| compound | case | method | remark | reaction energy (from the separated reactants to the adsorbed products) [eV] | reaction energy (from the separated reactants to the separated products) [eV] |
|---|---|---|---|---|---|
| a-HfO2 with an OH site density of 6.7 sites/nm² | reaction [C2H5O]* + Hf(MeCp)2Me(OMe) → Me* + [C2H5O]Hf(MeCp)2(OMe) (Hf(MeCp)2Me(OMe) = methoxo(methyl)bis(methylcyclopentadienyl)hafnium) at a full inhibitor layer of ethanol (bound by EtOH + OH* → C2H5O* + H2O; 5.9 per nm²), less one molecule per cell,, 1.19 nm² cell | optB88-vdW//r2SCAN+rVV10 | not checked against measurements; one patch of a glass that a learned potential made | -0.97 | 0.38 |